* β-quartz silicon dioxide: rSCAN (remark: doubtful: it includes the strain energy of another functional's geometry) relative total energy (Ama2 phase taken as zero) 5.93 meV per atom